First-principles data

Q: What does HSE06-D3(BJ)//r2SCAN+rVV10 give for the reaction Ga(CH3)3(g) + H* → Ga(CH3)2* + CH4(g) (exchange with a surface group; the molecule's C atom bonds to the surface group's H atom, and the rest of the molecule stays on the surface) at a surface Ga atom on hydrogen-covered GaN(0001) (θ(H) = 3/4, in-plane cell area 1.05 nm²) (remark: not checked against measurements; other bonds change too; the product isn't quite the equation's)?
A: The energy change on going from the separated reactants to the separated products is 0.16 eV, the energy of the adsorbed products relative to the separated reactants, before desorption is 0.01 eV and the desorption energy E_des (gaseous product) is 0.15 eV.

Task: estimate the optB88-vdW//rev-vdW-DF2 result for the reaction Mo((CH3)3CN)2(N(CH3)2)2* → Mo((CH3)3CN)2(CH3NCH2)(N(CH3)2)* + H* on Mo(321) (remark: this method puts whole depositions too far uphill).
Answer: energy change of the surface reaction, each species adsorbed on its own -1.33 eV

Q: What does rev-vdW-DF2 give for the reaction cyclo[C(CH2CH3)CH2CH2CHCH]* → EtCpH* + H* on Al-terminated RuAl(100) (EtCpH: 1-ethylcyclopentadiene) (remark: not checked against measurements)?
A: The energy change of the surface reaction, each species adsorbed on its own is 0.18 eV.

Task: estimate the RPBE//rev-vdW-DF2 result for CH3CHCH(ads) → CH3CCH(ads) + H(ads) on Si-terminated Mo3Si(110) (remark: not checked against measurements).
Answer: energy change of the surface reaction, each species adsorbed on its own 0.43 eV